Computed values

We ran r2SCAN on La3 Zn1 (P4/mmm, #123) and found that its real dielectric function ε_1(633 nm) is -6.4 and its imaginary part of the relative permittivity at 633 nm is 23. When Ga1 Te1 Zr2 (Cmcm, #63) is calculated with r2SCAN+rVV10, the real dielectric function ε_1(633 nm) is 5.2 and the imaginary part of the relative permittivity at 633 nm is 14.